monoclinic HgRbF$_4$ [C2/c] was studied in r2SCAN, where its formation energy per atom equals -1.9 eV atom⁻¹.
Cu5SnAs [P4/mmm] was studied in r2SCAN, where its real dielectric function ε$_1$(633 nm) equals 0.09 and its imaginary part of the relative permittivity at 633 nm equals 13.
tetragonal Zn$_6$NbHf [P4/mmm] was studied in r2SCAN, where its real dielectric function ε$_1$(633 nm) equals -0.28 and its imaginary part of the relative permittivity at 633 nm equals 12.
Within r2SCAN, orthorhombic ZnIrRhY$_2$ [Imm2] is found to have an imaginary dielectric function ε$_2$ (interband only) at 0.5 eV of 32, an imaginary dielectric function ε$_2$ (interband only) at 0.75 eV of 38, an imaginary dielectric function ε$_2$ (interband only) at 1 eV of 37, an imaginary dielectric function ε$_2$ (interband only) at 1.25 eV of 21, an imaginary dielectric function ε$_2$ (interband only) at 1.5 eV of 16 and an imaginary dielectric function ε$_2$ (interband only) at 2 eV of 14.
Within r²SCAN+rVV10, Ir-193 Moessbauer spectrometry of orthorhombic IrRhSr$_2$Ge$_2$ [Ibam] is found to have an iridium isomer shift referenced to metallic iridium of -0.38 mm/s.
CaTi8S16 [P-3m1] was studied in r²SCAN+rVV10, where its closest Ti–S contact distance equals 2.39 Å and its closest Ca–S contact distance equals 2.79 Å.
Within HSE06, Cs2BaSn2Se4 [C2/m] is found to have a theoretical bandgap energy of 1.2 eV.
trigonal WTiP$_2$ [P$\bar{3}$m1] was studied in r2SCAN, where its bare plasma frequency ω$_{pl}$ equals 3.44 eV, its r.m.s. Fermi speed equals 3.99 ×10⁵ m/s, its product of electrical resistivity ρ and carrier mean free path λ equals 17.5 ×10⁻¹⁶ Ω m², its minimum plasma frequency equals 3.02 eV, its highest plasma frequency ω$_p$ in any direction equals 3.63 eV and its ρ$_{0λ}$ along the best axis equals 15.8 ×10⁻¹⁶ Ω m².
tetragonal MnLiO$_2$ was studied in r²SCAN+U, where its avg. Bader vol. (Li) equals 3.0 Å3, its avg. Bader vol. (Mn) equals 7.9 Å3 and its avg. Bader vol. (O) equals 13.1 Å3.
AgRuF7 [P21/c] was studied in r²SCAN+rVV10, where its C$_{44}$ equals 5.8 GPa, its C$_{55}$ equals 14.7 GPa, its C$_{66}$ equals 6.2 GPa, its C$_{15}$ equals -6.6 GPa, its C$_{25}$ equals -4.2 GPa and its C$_{35}$ equals 3.9 GPa.
Within r²SCAN+rVV10, triclinic C$_{24}$H$_{20}$FeN$_{10}$O$_2$ [P$\bar{1}$] is found to have an energy above the convex hull of 235 meV atom⁻¹, a cohesive energy per atom of 5.14 eV atom⁻¹ and a density ρ of 1.52 g cm⁻³.
monoclinic Bi$_2$SnY$_6$Te$_3$ [C2/m] was studied in r²SCAN+rVV10, where its maximum ρλ over the transport axes equals 27.2 ×10⁻¹⁶ Ω m².
Within r2SCAN, Cs2Tl2PtO6 [C2/m] is found to have a V$_{zz}$(Cs) of -17.8 ×10²¹ V/m², a η of the EFG at Cs of 0.07, a magnitude of the Cs quadrupole coupling constant of 1.48 MHz, a max. NQR freq. (Cs) of 0.316 MHz, a V$_{zz}$(Tl) of 24.3 ×10²¹ V/m² and a η of the EFG at Tl of 0.01.
tetragonal Ni$_4$ScB$_4$ [P4$_2$/nmc] was studied in r2SCAN, where its V$_{zz}$(Sc) equals -1.69 ×10²¹ V/m², its η of the EFG at Sc equals 0.00, its magnitude of the Sc quadrupole coupling constant equals 9.01 MHz, its max. NQR freq. (Sc) equals 1.93 MHz, its V$_{zz}$(Ni) equals 2.64 ×10²¹ V/m² and its η of the EFG at Ni equals 0.18.
cubic GaCuRhTi [F$\bar{4}$3m] was studied in r2SCAN, where its volume-normalized absorption cross section of a small nanosphere in water (400–700 nm) equals 11 μm²/μm³ and its volume-normalized absorption cross section of a small nanosphere in water (700–1350 nm) equals 3.5 μm²/μm³.
Within r2SCAN, tetragonal AgPd$_6$Ge [P4/mmm] is found to have a maximum ρλ over the transport axes of 12.6 ×10⁻¹⁶ Ω m².
Within r2SCAN, monoclinic Ga$_2$PdCa$_8$ [C2/m] is found to have a colour parameter L* of 78, a CIELAB red-green coordinate a* of 0.00, a CIE 1976 b* coordinate of 1 and a CIE 1976 a,b chroma of 1.
Within r2SCAN, hexagonal GaAuMg [P$\bar{6}$2m] is found to have a B$_0$ of 86 GPa.
monoclinic U$_3$Cs$_2$S$_8$ [C2/m] was studied in r²SCAN+rVV10, where its closest U–S contact distance equals 2.59 Å and its closest Cs–S contact distance equals 3.42 Å.
Within r²SCAN+rVV10, rhombohedral InPdCa$_2$ [R3m] is found to have a V$_{zz}$(Pd) of 7.10 ×10²¹ V/m², a η of the EFG at Pd of 0.00, a magnitude of the Pd quadrupole coupling constant of 113 MHz, a max. NQR freq. (Pd) of 34.0 MHz, a V$_{zz}$(In) of 9.56 ×10²¹ V/m² and a η of the EFG at In of 0.00.
C4H6MnO5 [Pna21] was studied in r²SCAN+U+rVV10, where its closest H–O contact distance equals 0.98 Å, its closest H–C contact distance equals 1.09 Å, its closest C–O contact distance equals 1.25 Å and its closest Mn–O contact distance equals 2.11 Å.
Within r2SCAN, LaZr5 [P-6m2] is found to have a R at λ = 450 nm of 61 %, a R at λ = 550 nm of 64 %, a R at λ = 633 nm of 66 % and a R at λ = 650 nm of 66 %.
CsGdTe2 [P63/mmc] was studied in r²SCAN+rVV10, where its formation energy per atom equals -1.6 eV atom⁻¹.
orthorhombic WNbSi [Pnma] was studied in r2SCAN, where its V/N equals 16 A^3/atom.